Compound; Symmetry; Functional; Result
tetragonal Co2PdZr2; P4/mbm; DFT-r2SCAN; "⟨V_Bader⟩(Zr) 13.6 Å³; ⟨V_Bader⟩(Co) 15.8 Å³; ⟨V_Bader⟩(Pd) 21.1 Å³"
orthorhombic F4GaLi; Cmmm; r2SCAN shifted to the HSE06 gap; "direct optical absorption onset E_onset at 1 μm⁻¹ 8.48 eV; calculated blueshift of the absorption onset from the bandgap 0.32 eV; direct optical absorption onset E_onset at 10 μm⁻¹ 8.93 eV; α at 589 nm (direct transitions only) 0.00 per μm; ideal PCE at 0.5 μm absorber thickness (direct transitions only) 0.0 %"
triclinic C8H8EuNO9; P-1; r2SCAN+rVV10; mean atomic volume 9.8 Å^3/atom
tetragonal CuMnRh2; P4/mmm; DFT-r2SCAN; "interband contribution to ε2 at 0.5 eV 90; interband contribution to ε2 at 0.75 eV 53; interband contribution to ε2 at 1 eV 44; interband contribution to ε2 at 1.25 eV 34; interband contribution to ε2 at 1.5 eV 25; interband contribution to ε2 at 2 eV 28"